formula & space group & case & theory & result \\
\hline
6H-perovskite Ba3NiRu2O9 & - & - & r²SCAN+U & hole mass (in the ab plane) 4.3 m_e \\
Tl2Cu2NiF6 & C2/m & - & r²SCAN+U shifted to the HSE06 gap & refractive index at 589 nm (at 57° from c) 1.91; refractive index at 589 nm (along b) 1.95; refractive index at 589 nm (at 22° from a) 2.15 \\
Ti4Ge(PO4)6 & R3, rhombohedral & - & r²SCAN+U & distance to the next valence band 0.00 eV \\
CsLiCe2S4 & Cmcm, orthorhombic & - & r²SCAN+rVV10 & energy of formation -2.12 eV per atom \\
Hf2Ti3Sb2 & C2/m, monoclinic & - & r2SCAN meta-GGA & resistivity times mean free path along worst axis 55.9 ×10⁻¹⁶ Ω m² \\
Er6IrI10 & P-1 & - & r²SCAN+rVV10 & energy of formation -1.46 eV per atom \\
HfZrPt4Al2 & P-6m2, hexagonal & - & r2SCAN meta-GGA & quadrupole coupling size (Zr) 35.7 MHz; highest NQR line (Zr) 10.7 MHz; field gradient Vzz (Al) 4.06 ×10²¹ V/m²; field gradient's asymmetry (Al) 0.00; quadrupole coupling size (Al) 14.4 MHz; highest NQR line (Al) 4.31 MHz \\
Rh5Al2As & Pbam & - & r2SCAN meta-GGA & field gradient Vzz (Al) 2.08 ×10²¹ V/m²; field gradient's asymmetry (Al) 0.07; quadrupole coupling size (Al) 7.36 MHz; highest NQR line (Al) 2.21 MHz; field gradient Vzz (As) 9.31 ×10²¹ V/m²; field gradient's asymmetry (As) 0.14 \\
Sr2CaRh4As3 & P-4m2, tetragonal & - & r2SCAN meta-GGA & mean interband ε2 from 800 to 2500 nm 28 \\
Ni7SbAs2 & I4/mmm & - & r2SCAN meta-GGA & wavelength (dip in reflectance) 420 nm; reflectance (dip in reflectance) 36 % \\
BaYCuTe3 & P21/m, monoclinic & - & r²SCAN+rVV10 & electron density of states mass 0.84 m_e; effective density of conduction states at 300 K 1.9e+19 per cm³; distance to the next conduction band 0.44 eV; hole mass 0.77 m_e; hole density of states mass 1.4 m_e; effective density of valence states at 300 K 4e+19 per cm³ \\
ZrIr4Sn6 & I-42m, tetragonal & 119Sn Mössbauer spectroscopy & r2SCAN meta-GGA & mean isomer shift against CaSnO3 or SnO2 1.67 mm/s \\